DFT results

tetragonal Sc5Bi4S in I4/mmm, No. 139 was studied in PET-OMat-S (machine-learned potential), where its bulk elastic modulus equals 59 GPa.

Within PET-OMat-S (machine-learned potential), orthorhombic Ta3Co in Cmcm, No. 63 is found to have a bulk elastic modulus of 192 GPa.

Within PET-OMat-S (machine-learned potential), orthorhombic La2NiLiSn4 in Amm2, No. 38 is found to have a bulk elastic modulus of 61 GPa.

Within PET-OMAD-S (machine-learned potential), PdCuZn4 in C2/m is found to have a bulk elastic modulus of 123 GPa.

Hf4WCN4 in I4mm was studied in MACE-MPA-0 (machine-learned potential), where its bulk elastic modulus equals 303 GPa.

Within PET-OMat-S (machine-learned potential), hexagonal Mg2PdAl in P63/mmc, No. 194 is found to have a bulk elastic modulus of 76 GPa.

Within MACE-MPA-0 (machine-learned potential), cubic CdPtSn in F-43m, No. 216 (in the unit cell of MgPtSn) is found to have a bulk elastic modulus of 103 GPa.

Within PET-OMat-S (machine-learned potential), tetragonal MnMo7 in P4/mmm, No. 123 is found to have a bulk elastic modulus of 221 GPa.

monoclinic SrH4O2Br2 in C2/m, No. 12 was studied in MACE-MPA-0 (machine-learned potential) (remark: doubtful: it relaxed to a cell whose proportions differ from the given one's by over 8%), where its bulk elastic modulus equals 17 GPa.

Within PET-OMAD-S (machine-learned potential), In3GaTe4 in Pmmm is found to have a bulk elastic modulus of 47 GPa.

cubic Mn3VRh4 in Im-3m, No. 229 was studied in r²SCAN, where its bulk elastic modulus equals 162 GPa.

Within PET-MAD-S 1.6 (machine-learned potential), monoclinic Ba2Ag2HfS5 in C2/m, No. 12 is found to have a bulk elastic modulus of 61 GPa.